crystal & space group & system & theory & remark & result \\
\hline
tetragonal TaZnAl$_{2}$ & P4/mmm & - & DFT-r2SCAN & - & density of states within about 0.2 eV of the Fermi level 0.387 states/eV per atom; mean Fermi velocity 6.608 10⁵ m/s \\
rhombohedral Co$_{2}$Pt$_{3}$ & R$\bar{3}$m & - & DFT-r2SCAN & - & density 16.86 g/cm³; mean distance to the nearest neighbour 2.568 Å; lattice constant a 2.707 Å; lattice constant c 32.73 Å; mean distance from the Co site to its 12 nearest neighbours 2.621 Å \\
tetragonal Pd$_{5}$Ag$_{2}$Bi & I4/mmm & - & DFT-r2SCAN & - & density of states within about 0.2 eV of the Fermi level 0.435 states/eV per atom \\
trigonal NaAgBaFeV$_{2}$O$_{8}$ & P3m1 & - & DFT-HSE06 & doubtful: a missing or small moment may come from starting with too little spin, or none & computed smallest direct gap 3.189 eV \\
orthorhombic La$_{4}$Au$_{3}$Ge & Pmm2 & - & DFT-r2SCAN & - & density of states within about 0.2 eV of the Fermi level 0.849 states/eV per atom; shear modulus (Hill average) 18.46 GPa; Young's modulus (Hill average) 50.72 GPa; Poisson's ratio (Hill average) 0.374; longitudinal speed of sound in a polycrystal 3.174 km/s; transverse speed of sound in a polycrystal 1.425 km/s \\
hexagonal InCuAl$_{2}$O$_{4}$ & P$\bar{6}$m2 & -0.75% uniaxial strain along [11-20] & DFT-PBEsol & without LO-TO splitting & highest zone-center phonon 787 cm⁻¹ \\
C9H11NS3 & P1 & - & rVV10 & doubtful & electron effective mass 2.75 electron masses \\
cubic RhBiSe & P2$_{1}$3 & at 1.5 GPa & DFT-PBEsol & - & volume 20.4 Å³ per atom \\
monoclinic Mg$_{3}$LuAl$_{2}$N$_{3}$O$_{3}$ & C2/m & - & DFT-PBEsol & - & elastic Debye temperature 769.2 K \\
tetragonal BaMgAg$_{2}$Al & I$\bar{4}$m2 & - & MACE-MPA-0 (machine-learned potential) & - & elastic constant C44 22.10 GPa; Poisson's ratio (Hill average) 0.314; longitudinal speed of sound in a polycrystal 3.241 km/s; transverse speed of sound in a polycrystal 1.689 km/s; elastic Debye temperature 191.2 K \\
orthorhombic CaLaPt$_{2}$Si$_{4}$ & Amm2 & on the lattice of CaLaNi2Si4 & DFT-PBEsol & - & bulk modulus 182 GPa \\
trigonal Pb$_{2}$In$_{2}$S$_{3}$Po$_{2}$ & P$\bar{3}$m1 & +2.4% biaxial strain in the (0001) plane & BEEF-vdW & - & energy relative to the unstrained cell 6.031 meV/atom; mean in-plane stress, positive in tension 1.413 GPa \\